Computed values

α-cristobalite SiO2(101) slab with single (Q3) silanols at a coverage of 4.9 nm⁻², C atom (in C6H17HfN2; bonded to 3 H and C; one of 2 alike) of the adsorbed product of the step O-Hf(NEtMe)3* + H2 → O-HfH(NEtMe)2* + HNEtMe (earlier: Hf(NEtMe)4 binds at O-H and loses NEtMe as HNEtMe), coverage 0.61 × 10¹⁴ cm⁻² by HSE06 ΔSCF on r2SCAN+rVV10 geometries (remark: not checked against measurements; the product may have lower forms) => C 1s BE shift referenced to C attached to 3 H and one C in TEMAHf vapor -0.37 eV